First-principles data

With DFT (r2SCAN), we obtain for monoclinic KMn₂F₆ (C2, monoclinic) a volume per atom of 14.8 Å³/atom.
Calculations on cubic CaSiO₃ perovskite (Pm3̄m, cubic) with hybrid DFT (HSE06) yield a theoretical band gap of 5.85 eV.